Simulation summary

compound & symmetry & case & observed & method & remark & result \\
\hline
WCr₂Si₆ & C222 & - & - & DFT (PBEsol) & - & enthalpy of formation -0.4 eV atom⁻¹ \\
Ga₂AlAs₃ & Imm2 & tin replacing arsenic (Sn_As) (next to 1 Al and 3 Ga), under +0.75% of biaxial strain in the (001) plane, 1 in 15 & - & r2SCAN meta-GGA & doubtful: it includes the strain energy of another functional's geometry & substitution energy 2.1 eV \\
(001) GaAl₂ surface & C2/c & 4.6 Å film & - & DFT (PBEsol) & - & computed bandgap energy 0.0 eV \\
MgLiP & P-62m & Te substituting for P (next to 3 Li and 6 Mg), 16.7% Te & - & DFT (PBE) & - & unit-cell parameter a 6.688 Å; lattice constant c 3.950 Å; doped-site bond distance d_avg, averaged over the 9 nearest neighbours 2.905 Å; per-atom volume change ΔV/V0 6.910 % \\
SnPtS₄ & P2/m & two-dimensional crystal, 2 layers & - & DFT-LDA & - & IP 6.3 eV \\
NaMgAs & P4/nmm & neutral arsenic interstitial (Asᵢ), under -2.4% of biaxial strain in the (001) plane, 24-atom cell & - & DFT (PBE) & doubtful & net spin magnetisation per cell 0.181 Bohr magnetons; maximum site-projected spin moment 0.035 Bohr magnetons \\
rutile GeO2 & P42/mnm & (100) surface, 8.8 Å film & - & RPBE & doubtful: it includes the strain energy of another functional's geometry & surface energy per unit area 0.4 J m⁻² \\
W₂Mo & Fmmm & - & - & DFT (PBE) & - & D(E) averaged from about 0.2 eV below to about 0.2 eV above EF 0.514 states/eV per atom; average vF 7.419 10⁵ m/s \\
(11-20) GaAlNP surface & P3m1 & 5.2 Å film & - & DFT (PBEsol) & - & IP 5.4 eV \\
Si7C & P3m1 & - & - & GFN1-xTB (tight binding) & - & D(E) averaged from about 0.4 eV below to about 0.4 eV above EF 0.097 states/eV per atom; mixing energy relative to C and Si in the P63/mmc structure 188.4 meV/atom \\
ordered Al₀.₅Ga₀.₅As & Cm & - & - & MACE-MPA-0 (machine-learned potential) & - & cell volume per atom 24 Å³/atom \\
Mg₂Ir₄GaSb & R-3m & neutral magnesium-on-antimony antisite defect (Mg_Sb), 32-atom cell & - & DFT (PBE) & - & average nearest-neighbor outward relaxation at the defect site 0.021 Å; largest displacement of a host atom 0.060 Å \\
WMo3C4 & Pmm2 & neutral Mo vacancy (site 1 of 2), 32-atom cell, from the pure elements & - & LAK & doubtful: it includes the strain energy of another functional's geometry & E_form 5.8 eV \\
RbNaTa₄O₁₂ & F-43m & - & - & r2SCAN meta-GGA & - & D(E) averaged from about 0.4 eV below to about 0.4 eV above EF 0.539 states/eV per atom \\
(11-20) CuPt-ordered GaAs₀.₅Sb₀.₅ surface & - & 8.3 Å film & - & DFT (PBEsol) & - & surface energy per unit area 0.6 J m⁻² \\
(11-20) KSbO₃ surface & R-3 & 11.0 Å film & - & DFT (PBEsol) & doubtful: it includes the strain energy of another functional's geometry & surface energy per unit area 0.7 J m⁻² \\
InGa₂AlO₆ & Cm & neutral vacancy on the gallium sublattice (V_Ga) (site 2 of 2), 30-atom cell, from the pure elements & - & MACE-MPA-0 (machine-learned potential) & - & E_form 9.0 eV \\
scotlandite (PbSO₃) & - & (010) slab, 10.6 Å film & - & DFT (PBEsol) & - & IP 6.2 eV \\
(11-20) anti-CdCl2-type Cs₂O surface & - & 10.3 Å film & - & TPSS & - & IP 2.1 eV \\
(110) L10 CuNi surface & - & 15.7 Å film & - & DFT (PBE) & doubtful: it includes the strain energy of another functional's geometry & surface energy per unit area 1.9 J m⁻² \\
LiCuAl10O16 & P2/m & - & - & DFT (PBEsol) & - & modulus of rigidity (Hill average) 108.2 GPa; Young's modulus (Voigt–Reuss–Hill average) 276.8 GPa; highest Gamma-point phonon wavenumber of the calculated cell 815.4 cm^-1; energy of mixing ΔE_mix (reference states: LiAl₅O₈ and CuAl₅O₈, both in space group Pmna) 2.612 meV/atom \\
Ta₂NbC₃ & P-3m1 & - & - & PET-MAD-S 1.6 (machine-learned potential) & - & elastic constant C44 194.5 GPa \\
Pd₃Li₃Al₂ & Pmm2 & - & - & r2SCAN meta-GGA & - & D(E) averaged from about 0.4 eV below to about 0.4 eV above EF 0.378 states/eV per atom \\
(0001) alpha-quartz SiO₂ surface & - & 9.1 Å film & SiO2 (amorphous): ionisation energy = 9.4 eV & HSE06@PBE & - & IP 9.7 eV \\